DFT results

Within r2SCAN+rVV10, FE HfO2(001) (Pca2_1) between Si-terminated WSi2(001) plates with no voltage across them (8 cation planes thick, tetragonal WSi2 strained to fit the film, abrupt single-domain model, polarization counted from cubic fluorite, polarized from bottom to top, with one O moved from the film's outermost layer into the electrode at the top interface, one per 52 Å², neutral cell, planes counted from the interface that the polarization points away from) (remark: not checked against measurements) is found to have a shift of the local bands in cation layer 1 caused by the defect, measured from the Fermi energy of -0.14 eV, a shift of the local bands in cation layer 2 caused by the defect, measured from the Fermi energy of -0.27 eV, a shift of the local bands in cation layer 3 caused by the defect, measured from the Fermi energy of -0.38 eV, a shift of the local bands in cation layer 4 caused by the defect, measured from the Fermi energy of -0.50 eV, a shift of the local bands in cation layer 5 caused by the defect, measured from the Fermi energy of -0.59 eV and a shift of the local bands in cation layer 6 caused by the defect, measured from the Fermi energy of -0.69 eV.

Within r2SCAN+rVV10, a shorted capacitor of polar (Pca21) Hf0.5Zr0.5O2 (001) between Ti(0001) electrodes (8 cation planes thick, ordered alloy, hcp Ti strained to fit the film, abrupt single-domain model, polarization counted from cubic fluorite, polarized from bottom to top, with one O moved from the film's outermost layer into the electrode at the bottom interface, one per 79 Å², neutral cell, planes counted from the interface that the polarization points away from) (remark: not checked against measurements; the film became distorted at an interface) is found to have a shift of the local bands in cation layer 1 caused by the defect, measured from the Fermi energy of 0.10 eV, a shift of the local bands in cation layer 2 caused by the defect, measured from the Fermi energy of 0.07 eV, a shift of the local bands in cation layer 3 caused by the defect, measured from the Fermi energy of 0.06 eV, a shift of the local bands in cation layer 4 caused by the defect, measured from the Fermi energy of 0.04 eV, a shift of the local bands in cation layer 5 caused by the defect, measured from the Fermi energy of 0.04 eV and a shift of the local bands in cation layer 6 caused by the defect, measured from the Fermi energy of 0.02 eV.